Al3In2N6Y (Cm), -1% biaxial strain in the (001) plane by PET-OMat-S (machine-learned potential) => volume per atom 13.3 Å3/atom